First-principles data

At the DFT-r2SCAN level, the (100) surface plane of cubic Al2Sr3F12 (Ia-3d, cubic) shows a surface energy of 0.5 J/m2.

At the DFT-r2SCAN level, the (110) surface plane of tetragonal RuNiMo2 (I4/mmm, tetragonal) (spin polarisation off) shows a surface energy of 3.1 J/m2.

According to r2SCAN+rVV10, the (010) surface plane of monoclinic AlInOTe2 (Cm, monoclinic) has a surface energy of 0.4 J/m2.

At the r2SCAN+rVV10 level, the (102) surface plane of tetragonal Bi4TiBa4 (P-421c, tetragonal) shows a surface energy of 0.5 J/m2.

According to DFT-r2SCAN, the (101) surface plane of orthorhombic Sn4HfO10 (Pmma, orthorhombic) has a surface energy of 1.4 J/m2.

At the DFT-r2SCAN level, the (112) surface plane of tetragonal SnBe2SiAs4 (I-4, tetragonal) (remark: may be polar) shows a surface energy of 1.0 J/m2.

According to DFT-r2SCAN, the (310) surface plane of orthorhombic AlCoSr2O5 (Ima2, orthorhombic) (remark: may be polar) has a surface energy of 1.1 J/m2.

According to DFT-r2SCAN, the (30-32) surface plane of hexagonal RuFeP (P-62m, hexagonal) has a surface energy of 1.8 J/m2.

According to DFT-r2SCAN, the (010) surface plane of orthorhombic vanadium(III) phosphate (Cmcm, orthorhombic) (alternate slab termination) has a surface energy of 2.0 J/m2.

At the DFT-r2SCAN level, the (111) surface plane of C49 zirconium disilicide shows a surface energy of 1.5 J/m2.

At the DFT-r2SCAN level, the (331) surface plane of cubic Zn4O13Se3 (F-43c, cubic) shows a surface energy of 0.4 J/m2.

According to r2SCAN+rVV10, the (10-16) surface plane of hexagonal BaCs2 (P63/mmc, hexagonal) has a surface energy of 0.2 J/m2.

According to DFT-r2SCAN, the (111) surface plane of tetragonal ReW4B2P (I4/mcm, tetragonal) has a surface energy of 2.2 J/m2.

At the r2SCAN+rVV10 level, the (114) surface plane of tetragonal MgLi2Se2 (P42/nmc, tetragonal) shows a surface energy of 0.5 J/m2.

At the r2SCAN+rVV10 level, the (100) surface plane of monoclinic LiVO4H2 (C2, monoclinic) shows a surface energy of 0.4 J/m2.

At the DFT-r2SCAN level, the (0001) surface plane of rhombohedral Zn6Ni11Th2 (R-3m, rhombohedral) (spin polarisation off) shows a surface energy of 1.7 J/m2.